r2SCAN run on monoclinic HfO2 [P21/c], S on O's site next to Sn on Hf's site (remark: a level of S_O–Sn_Hf may be missing) finished: pairing energy for S_O (q = +4) + Sn_Hf (q = 0) → (S_O–Sn_Hf) (q = +4) (> 0 is attractive) = 0.38 eV, pairing energy for S_O (q = +2) + Sn_Hf (q = 0) → (S_O–Sn_Hf) (q = +2) (> 0 is attractive) = 0.25 eV, pairing energy for S_O (q = 0) + Sn_Hf (q = 0) → (S_O–Sn_Hf) (q = 0) (> 0 is attractive) = 0.67 eV, pairing energy for S_O (q = 0) + Sn_Hf (q = -2) → (S_O–Sn_Hf) (q = -2) (> 0 is attractive) = 0.63 eV